According to DFT-LDA, Sn3SSe2Te3 in P3m1 has a D(E) averaged from about 0.2 eV below to about 0.2 eV above E_F of 0.328 states/eV per atom. At the SevenNet-0 (machine-learned potential) level, cubic Cu5La in F-43m shows a shear modulus (VRH average) of 9.33 GPa, a VRH Young's modulus of 27.10 GPa, an elastic stiffness coefficient c11 of 109.2 GPa, an elastic stiffness coefficient c12 of 88.72 GPa, an elastic stiffness coefficient c44 of 8.76 GPa and a ν_H of 0.453. At the r²SCAN level, tetragonal SnLa2N2Se2 in I4/mmm shows a ΔE_f of -1.4 eV atom⁻¹. At the MS-B86bl level, C40 VSi2 in P6222 (-0.5% biaxial strain in the (11-20) plane) shows a calculated energy gap of 0.0 eV. Experimentally, unstrained VSi2 (P6222) has a band gap of 0 eV (a metal, no gap).